Computed values

monoclinic Al<sub>2</sub>As<sub>3</sub>GaIn<sub>2</sub>P<sub>2</sub> [Pm]
functional: DFT-r2SCAN
harmonic average of the effective mass of holes over crystal directions: 0.230 m0

BaSrHf2O6 [Cmmm]
functional: vdW-DF-cx
remark: doubtful
harmonic average of the effective mass of holes over crystal directions: 1.352 m0

Pb3S2Se [P-3m1]
functional: TPSS
remark: doubtful: the gap is so narrow that the bands may be inverted
harmonic average of the effective mass of holes over crystal directions: 0.109 m0

Mo<sub>2</sub>S<sub>3</sub>Te, 2D slab
functional: WC
harmonic average of the effective mass of holes over crystal directions: 6.215 m0

orthorhombic CdMg<sub>2</sub>O<sub>4</sub>Zn [Pmm2]
functional: DFT-PBEsol
harmonic average of the effective mass of holes over crystal directions: 1.272 m0
highest phonon frequency at q = 0 for the cell used in the calculation: 540.0 cm^-1

Y2ScAlGa4N8 [C2/m]
functional: DFT-PBEsol
harmonic average of the effective mass of holes over crystal directions: 0.592 m0
YScGa<sub>2</sub>N<sub>4</sub>–YAlGa<sub>2</sub>N<sub>4</sub> mixing energy (R-3m endmembers as reference): 0.196 meV/atom

trigonal AlGaInP<sub>3</sub> [P3m1]
functional: DFT-r2SCAN
harmonic average of the effective mass of holes over crystal directions: 0.262 m0

rhombohedral GeMgO<sub>6</sub>Si<sub>2</sub> [R3]
functional: MS2
harmonic average of the effective mass of holes over crystal directions: 1.215 m0

rhombohedral Na<sub>2</sub>NbS<sub>6</sub>Ta [R3]
functional: DFT-PBE
harmonic average of the effective mass of holes over crystal directions: 0.927 m0

trigonal IPZr [P3m1], 2D slab, number of layers: 1
functional: PBE+D3(BJ)
harmonic average of the effective mass of holes over crystal directions: 0.342 m0

minium (O<sub>4</sub>Pb<sub>3</sub>)
functional: DFT-PBE
remark: doubtful
harmonic average of the effective mass of holes over crystal directions: 1.012 m0

CrOCl [Pmmn], sheet, 2 layers
functional: vdW-DF-C09
harmonic average of the effective mass of holes over crystal directions: 0.553 m0
highest spin magnetic moment among all atomic sites: 2.846 μB

TaNbP2O10 [P4mm]
functional: DFT-PBE
remark: doubtful
harmonic average of the effective mass of holes over crystal directions: 2.027 m0

monoclinic AgAsAuK<sub>4</sub>Sb [Cm]
functional: DFT-PBEsol
harmonic average of the effective mass of holes over crystal directions: 1.384 m0
G<sub>H</sub>: 9.99 GPa
Hill-averaged Young's modulus: 25.88 GPa
highest phonon frequency at q = 0 for the cell used in the calculation: 214.5 cm^-1
K<sub>4</sub>AgAuSb<sub>2</sub>–K<sub>4</sub>AgAuAs<sub>2</sub> mixing energy (C2/m endmembers as reference): 2.943 meV/atom

tetragonal InN<sub>3</sub>ScY [I4mm]
functional: DFT-PBE
harmonic average of the effective mass of holes over crystal directions: 0.376 m0
G<sub>H</sub>: 99.66 GPa
Hill-averaged Young's modulus: 247.8 GPa
elastic stiffness coefficient c<sub>11</sub>: 321.7 GPa
elastic stiffness coefficient c<sub>12</sub>: 60.19 GPa

monoclinic Na<sub>8</sub>O<sub>12</sub>Sn<sub>3</sub>Ti [C2]
functional: r²SCAN+D3(BJ)
remark: doubtful
harmonic average of the effective mass of holes over crystal directions: 5.459 m0